Calculated properties

chromium thorium nitride CrTh$_{3}$N$_{6}$ [No. 36] | HSE06 hybrid DFT | calculated min. direct gap 2.65 eV | bandgap calculated with spin–orbit coupling (SOC) 2.51 eV | calculated min. direct gap (incl. SOC) 2.59 eV
C6H6Li2O6 [C2/m] | HSE06 hybrid DFT | calculated min. direct gap 2.43 eV | bandgap calculated with spin–orbit coupling (SOC) 2.41 eV
C4H12F3FeN2O4S [P-1] | HSE06 hybrid DFT | calculated min. direct gap 3.99 eV
C$_{15}$H$_{8}$FNO$_{2}$ [No. 2] | HSE06 hybrid DFT | calculated min. direct gap 3.40 eV | bandgap calculated with spin–orbit coupling (SOC) 3.20 eV
lithium iridium hydride Li$_{3}$Ir$_{2}$H$_{9}$ [No. 194] | r2SCAN meta-GGA | calculated min. direct gap 2.04 eV | bandgap calculated with spin–orbit coupling (SOC) 1.95 eV
C$_{16}$H$_{16}$CdO$_{10}$S [No. 5] | r2SCAN+rVV10 | calculated min. direct gap 3.82 eV
tungsten oxide W$_{3}$O$_{8}$ [No. 13] | HSE06 hybrid DFT | calculated min. direct gap 1.20 eV
Cu$_{7}$P$_{12}$S$_{9}$Br$_{7}$ [No. 186] | HSE06 hybrid DFT | calculated min. direct gap 2.80 eV | bandgap calculated with spin–orbit coupling (SOC) 2.49 eV